Calculated properties

At the HSE level, Zr2Si3C5 (space group I-4m2) shows a formation energy of -0.12 eV/atom.
At the rVV10 level, HfWMo2Se8 (space group C2) shows a formation energy of -0.61 eV/atom.
According to PET-OMAD-S (machine-learned potential), cubic AlAu (space group Pm3̄m, #221) has a formation energy of -0.28 eV/atom. As measured, AlAu (phase not stated) has a formation enthalpy of -18.5 kcal/mol (298 K).
According to OFR2, monoclinic PtZrHfTe₆ (space group Cm, #8) (remark: doubtful: it includes the strain energy of another functional's geometry) has a formation energy of -0.72 eV/atom.
According to GGA-PBEsol, trigonal TiHfWO₆ (space group P312, #149) has a formation energy of -2.70 eV/atom.
At the GGA-PBEsol level, monoclinic Al₅N₂Sb₂P (space group Cm, #8) shows a formation energy of -0.44 eV/atom.
According to r²SCAN, monoclinic Bi₃Pt₂Fe₂Zr₄Sb (space group C2, #5) has a formation energy of -0.59 eV/atom.
At the optPBE-vdW level, Mg2NiZn (space group Fm-3m) shows a formation energy of -0.15 eV/atom.
At the r2SCAN+rVV10 level, orthorhombic PtBa₂O₄ (space group Pbam, #55) (remark: doubtful: it includes the strain energy of another functional's geometry) shows a formation energy of -2.01 eV/atom.
According to PET-MAD-S 1.6 (machine-learned potential), hexagonal Cu₂Si (space group P6̄2m, #189) has a formation energy of 0.00 eV/atom.
At the r2SCAN+rVV10 level, trigonal Al₂W₅TiC₄ (space group P3m1, #156) shows a formation energy of -0.07 eV/atom.
According to GGA-PBEsol, Pb5S2Se2Te (space group R3m) has a formation energy of -0.51 eV/atom.